The (0 0 1) facet of α-Sr2CrO4 (19.1 Å film) was studied in WC (remark: doubtful: it includes the strain energy of another functional's geometry), where its specific surface energy equals 0.6 J/m2.

Within PBE, substitutional aluminum on the zinc site in CeAgZnAs2 (#156) (1 in 6) is found to have an energy of substitution of 0.3 eV.